| Formula | Symmetry | Functional | Result |
|---|---|---|---|
| cubic RuBiBa2O6 | Fm-3m | r²SCAN | density ρ 7.40 g/cm³ |
| tetragonal ordered Au2Ga0.5Al0.5 | P4/mmm | r²SCAN | CIE L* 86; CIE a* -1; b* coordinate in CIELAB colour space 5; chroma (C*_ab) 5 |
| orthorhombic AlGaS3 | Cmc2_1 | r²SCAN+rVV10 | average Bader volume per Ga atom 12.2 Å3; average Bader volume per Al atom 4.8 Å3; average Bader volume per S atom 26.9 Å3 |
| tetragonal Ga6PdCa | P4/mmm | r²SCAN | absorptive part of the interband relative permittivity at 0.5 eV 58; absorptive part of the interband relative permittivity at 0.75 eV 39; absorptive part of the interband relative permittivity at 1 eV 30; absorptive part of the interband relative permittivity at 1.25 eV 22; absorptive part of the interband relative permittivity at 1.5 eV 22; absorptive part of the interband relative permittivity at 2 eV 24 |
| rhombohedral ordered ZnTe0.2Se0.8 | R3m | r²SCAN shifted to the HSE06 gap+SOC | theoretical offset of the absorption onset above the band gap 1.04 eV; absorption threshold for vertical transitions at α = 10 μm⁻¹ 3.47 eV; coefficient of direct absorption for 589 nm light 0.72 per μm; maximum theoretical PV efficiency for a 0.5-micrometer-thick absorber (direct absorption only) 15.7 % |
| Y4Fe2InGe4 | C2/m | r²SCAN | In 5p orbital occupancy per atom 2.1; normalized first moment of the occupied In 5p projected density of states about E_F -2.91 eV; Ge 4s orbital occupancy per atom 1.3; normalized first moment of the occupied Ge 4s projected density of states about E_F -8.98 eV; Ge 4p orbital occupancy per atom 3.1; normalized first moment of the occupied Ge 4p projected density of states about E_F -2.87 eV |
| monoclinic WCaBO5 | C2/c | r²SCAN+U | E_hull 110 meV/atom; density ρ 5.99 g/cm³ |
| RbSbH2Br8 | P-1 | r²SCAN+rVV10 shifted to the HSE06 gap | refractive index at 589 nm at 24° to the c axis 2.00; principal refractive index at 589 nm (39° from a) 2.17; refractive index at 589 nm in a direction 46° from the b axis 2.26 |